Computed values

formula	symmetry	system	method	result
Cl on a fourfold site next to Ti and Si in Y₂O₃ at a relative chemical potential Δμ(O) of −4 eV	-	-	r2SCAN (Freysoldt)	optical trap depth E_opt for the first electron 2.75 eV; binding energy (BE) 0.400 eV
(210) B1 PbTe surface	-	-	r²SCAN	E_surf 0.3 J/m²
wolframite-type ScNbO4	P2/c	-	r²SCAN	E_f -3.4 eV/atom
(001) tetragonal Ba2 P4 Ru3 Zn1 surface	P4/nmm, no. 129	different surface termination	r2SCAN+rVV10	E_surf 1.2 J/m²
(0001) ilmenite-type ZnTiO₃ surface	R3̄, no. 148	-	the study of adsorption in HSE06 (starting from r2SCAN's structures)	OH adsorption energy (HSE06) 2.39 eV
rhombohedral Al1 Li2 N1 O1	R3m, no. 160	-	r²SCAN	theoretical bandgap 4.6 eV
K2Pt3Tl5	P6/mmm	-	r²SCAN	E_f -0.2 eV/atom
(011̄2) anti-CdI2-type Ta₂C surface	-	-	PBE	E_surf 3.0 J/m²